First-principles data

Calculations on CuNa5N2 (I4/mmm) (-0.5% uniaxial strain along [001]) with WC yield a volume of 22.9 Å³/atom.

With MACE-MPA-0 (machine-learned potential), we obtain for LaNiNb2O7I (P4/mmm) a lowest optical phonon at the zone centre (negative if imaginary) of -57.74 cm⁻¹.

Calculations on Sr2IrCoSi2 (P-4m2) with SevenNet-0 (machine-learned potential) (remark: doubtful: it relaxed to a cell whose proportions differ from the given one's by over 8%; without LO-TO splitting) yield a highest zone-center phonon of 370 cm-1.

Calculations on V2SiGe (Pmmm) with PBEsol yield a density of states within about 0.2 eV of the Fermi level of 0.709 states/eV per atom and a mean Fermi velocity of 4.092 10⁵ m/s.

With r2SCAN, we obtain for B6NP5 (Pmm2) a formation energy of -0.42 eV/atom.

Calculations on Pb2HgSnTe4 (P2/m) with WC yield a volume of 31.7 Å³/atom.

Calculations on Zn12RbCs2As9 (Cmmm) with PET-MAD-S 1.6 (machine-learned potential) (remark: without LO-TO splitting) yield a highest zone-center phonon of 234 cm-1.

Calculations on AlPt2Nb (Fm-3m) with MS1 yield a volume of 15.7 Å³/atom.

With TM, we obtain for Pt3SrB (P4mm) a density of states within about 0.2 eV of the Fermi level of 0.357 states/eV per atom.

With SevenNet-l3i5 (machine-learned potential), we obtain for V3GeSi5 (I4mm) (remark: without LO-TO splitting) a highest zone-center phonon of 386 cm-1.

Calculations on HfSSe (P63mc) (+0.75% uniaxial strain along [1-100]) with rev-vdW-DF2 yield a volume of 23.8 Å³/atom.

Calculations on Zr3HfS3Se5 (Cm) (+3% shear strain between [010] and [100]) with r2SCAN+D3(BJ) yield an energy relative to the unstrained cell of 0.790 meV/atom and a shear stress of 0.352 GPa.

With HSE06, we obtain for Ga2ZnAg2S5 (Cm) (-1.5% biaxial strain in the (001) plane) a calculated smallest direct gap of 1.745 eV.

With PBEsol, we obtain for Ni2PtMnN (P4/mmm) (spins up-up-down) a density of states within about 0.4 eV of the Fermi level of 0.944 states/eV per atom, a spin polarisation near the Fermi level of -1.34 %, a largest spin moment on one atom of 3.039 μB and an energy relative to the parallel start of -49.59 meV per Mn atom.

With r2SCAN, we obtain for Ir3CoGe2 (P-6m2) (on the lattice of PtIr3Ge2) a calculated band gap of 0.00 eV.

Calculations on AlScY6N8 (P2/m) with PBEsol (remark: doubtful: the gap is so narrow that the bands may be crossed or inverted) yield a calculated smallest direct gap of 0.106 eV.